Computed values

Formula & Symmetry & Theory & Result \\
\hline
Mg$_{2}$GaSn$_{3}$ & P4/mmm & r²SCAN & unscreened plasma energy of free electrons 9.10 eV; least unscreened plasma energy over polarisations 8.94 eV; lowest plasmon 13.22 eV; plasmonic quality −ε1/ε2 at 633 nm 1.3; sunlight absorbed by an opaque piece 15 %; daylight through a 10 nm film 13 % \\
ZrVMo & Imma & r²SCAN & unscreened plasma energy of free electrons 4.21 eV; least unscreened plasma energy over polarisations 3.57 eV; lowest plasmon 10.33 eV; plasmonic quality −ε1/ε2 at 633 nm 0.05; sunlight absorbed by an opaque piece 36 %; daylight through a 10 nm film 12 % \\
IrPt$_{5}$Zn$_{6}$ & P2/m & r²SCAN & unscreened plasma energy of free electrons 6.76 eV; least unscreened plasma energy over polarisations 6.09 eV; lowest plasmon 16.83 eV; plasmonic quality −ε1/ε2 at 633 nm 0.40; sunlight absorbed by an opaque piece 34 %; daylight through a 10 nm film 30 % \\
Y$_{4}$Mg$_{3}$Cu$_{2}$ & C2/m & r²SCAN & unscreened plasma energy of free electrons 2.34 eV; least unscreened plasma energy over polarisations 2.07 eV; lowest plasmon 11.76 eV; plasmonic quality −ε1/ε2 at 633 nm 0.29; sunlight absorbed by an opaque piece 42 %; daylight through a 10 nm film 32 % \\
PdCuIn$_{4}$ & I422 & r²SCAN & unscreened plasma energy of free electrons 7.57 eV; least unscreened plasma energy over polarisations 7.29 eV; lowest plasmon 12.09 eV; plasmonic quality −ε1/ε2 at 633 nm 0.67; sunlight absorbed by an opaque piece 22 %; daylight through a 10 nm film 19 % \\
Y5HfRh6 & Immm & r²SCAN & unscreened plasma energy of free electrons 4.58 eV; lowest plasmon 11.49 eV; plasmonic quality −ε1/ε2 at 633 nm 0.38; sunlight absorbed by an opaque piece 42 %; daylight through a 10 nm film 44 %; width of hyperbolic range 0.00 eV \\
TiNiRuIr & Pmmm & r²SCAN & unscreened plasma energy of free electrons 5.83 eV; least unscreened plasma energy over polarisations 5.01 eV; lowest plasmon 12.11 eV; sunlight absorbed by an opaque piece 34 %; daylight through a 10 nm film 8 %; width of hyperbolic range 0.00 eV \\
Ca$_{5}$Au$_{4}$Ge & P4/mmm & r²SCAN & unscreened plasma energy of free electrons 5.66 eV; least unscreened plasma energy over polarisations 3.93 eV; lowest plasmon 11.02 eV; plasmonic quality −ε1/ε2 at 633 nm 2.0; sunlight absorbed by an opaque piece 29 %; daylight through a 10 nm film 59 % \\
Sr$_{2}$RhPd$_{3}$As$_{4}$ & P$\bar{4}$m2 & r²SCAN & unscreened plasma energy of free electrons 4.00 eV; least unscreened plasma energy over polarisations 1.67 eV; lowest plasmon 14.84 eV; plasmonic quality −ε1/ε2 at 633 nm 0.57; sunlight absorbed by an opaque piece 41 %; daylight through a 10 nm film 46 % \\
Mg$_{3}$Ga$_{2}$Al$_{3}$ & P6$_{3}$/mmc & r²SCAN & unscreened plasma energy of free electrons 4.65 eV; least unscreened plasma energy over polarisations 4.30 eV; lowest plasmon 13.60 eV; plasmonic quality −ε1/ε2 at 633 nm 0.78; sunlight absorbed by an opaque piece 22 %; daylight through a 10 nm film 10 % \\
LaNi$_{3}$PtB & P6/mmm & r²SCAN & unscreened plasma energy of free electrons 3.43 eV; least unscreened plasma energy over polarisations 2.28 eV; lowest plasmon 9.26 eV; sunlight absorbed by an opaque piece 42 %; daylight through a 10 nm film 19 %; width of hyperbolic range 0.00 eV \\
In$_{4}$Se & I4/m & r2SCAN+rVV10 & unscreened plasma energy of free electrons 6.30 eV; least unscreened plasma energy over polarisations 5.88 eV; lowest plasmon 12.17 eV; plasmonic quality −ε1/ε2 at 633 nm 0.37; sunlight absorbed by an opaque piece 28 %; daylight through a 10 nm film 13 % \\
Cu$_{3}$Bi & P$\bar{3}$m1 & r2SCAN+rVV10 & unscreened plasma energy of free electrons 6.29 eV; least unscreened plasma energy over polarisations 5.91 eV; lowest plasmon 13.57 eV; plasmonic quality −ε1/ε2 at 633 nm 1.3; sunlight absorbed by an opaque piece 29 %; daylight through a 10 nm film 33 % \\
Ho$_{2}$Pt & Pnma & r²SCAN & unscreened plasma energy of free electrons 2.68 eV; least unscreened plasma energy over polarisations 1.95 eV; lowest plasmon 13.52 eV; sunlight absorbed by an opaque piece 48 %; daylight through a 10 nm film 27 %; width of hyperbolic range 0.00 eV \\
Hf$_{3}$Pd$_{4}$In$_{2}$ & P$\bar{3}$m1 & r²SCAN & unscreened plasma energy of free electrons 2.32 eV; least unscreened plasma energy over polarisations 2.10 eV; lowest plasmon 12.45 eV; plasmonic quality −ε1/ε2 at 633 nm 0.07; sunlight absorbed by an opaque piece 44 %; daylight through a 10 nm film 33 % \\
Y$_{3}$ZrSb$_{4}$ & Cmmm & r2SCAN+rVV10 & unscreened plasma energy of free electrons 3.49 eV; least unscreened plasma energy over polarisations 3.37 eV; lowest plasmon 15.45 eV; sunlight absorbed by an opaque piece 59 %; daylight through a 10 nm film 31 %; width of hyperbolic range 0.00 eV \\
ZnIn$_{4}$Ga$_{5}$ & C2 & r²SCAN & unscreened plasma energy of free electrons 6.85 eV; least unscreened plasma energy over polarisations 6.34 eV; lowest plasmon 12.42 eV; plasmonic quality −ε1/ε2 at 633 nm 1.8; sunlight absorbed by an opaque piece 13 %; daylight through a 10 nm film 11 % \\
PdPt$_{4}$Ag$_{4}$ & I4/mmm & r²SCAN & unscreened plasma energy of free electrons 5.68 eV; least unscreened plasma energy over polarisations 5.49 eV; lowest plasmon 22.84 eV; plasmonic quality −ε1/ε2 at 633 nm 0.47; sunlight absorbed by an opaque piece 33 %; daylight through a 10 nm film 25 % \\
Ca$_{2}$Ag$_{15}$In$_{2}$ & R$\bar{3}$m & r²SCAN & unscreened plasma energy of free electrons 5.09 eV; least unscreened plasma energy over polarisations 4.95 eV; lowest plasmon 7.76 eV; plasmonic quality −ε1/ε2 at 633 nm 2.8; sunlight absorbed by an opaque piece 16 %; daylight through a 10 nm film 44 % \\
MgZrZnAl & Pmmm & r²SCAN & unscreened plasma energy of free electrons 4.61 eV; least unscreened plasma energy over polarisations 3.97 eV; lowest plasmon 14.82 eV; sunlight absorbed by an opaque piece 47 %; daylight through a 10 nm film 26 %; width of hyperbolic range 0.00 eV \\
C$_{6}$H$_{8}$FeN$_{10}$O$_{2}$S$_{2}$ & C2/c & r2SCAN+rVV10 & unscreened plasma energy of free electrons 0.45 eV; least unscreened plasma energy over polarisations 0.03 eV; lowest plasmon 0.64 eV; width of clear window above plasmon 0.12 eV; sunlight absorbed by an opaque piece 89 %; daylight through a 10 nm film 88 % \\
Ti2AgN & Pmmn & r²SCAN & unscreened plasma energy of free electrons 2.46 eV; least unscreened plasma energy over polarisations 1.91 eV; lowest plasmon 12.97 eV; plasmonic quality −ε1/ε2 at 633 nm 0.14; sunlight absorbed by an opaque piece 44 %; daylight through a 10 nm film 26 % \\
Y$_{2}$PdPt$_{5}$ & Pbam & r²SCAN & unscreened plasma energy of free electrons 4.31 eV; least unscreened plasma energy over polarisations 4.10 eV; lowest plasmon 12.86 eV; sunlight absorbed by an opaque piece 45 %; daylight through a 10 nm film 13 %; width of hyperbolic range 0.00 eV \\
La6Co2Ru & C2/m & r²SCAN & unscreened plasma energy of free electrons 2.33 eV; least unscreened plasma energy over polarisations 2.07 eV; lowest plasmon 10.83 eV; sunlight absorbed by an opaque piece 42 %; daylight through a 10 nm film 18 %; width of hyperbolic range 0.00 eV \\